{"formula": "triclinic C4Ge3Si2Sn3", "sg": "P1, #1", "xc": "HSE06", "remark": "doubtful: it includes the strain energy of another functional's geometry", "formation energy referenced to the Cm phases of Ge3SiC2 and Sn3SiC2 [meV per atom]": 23.11}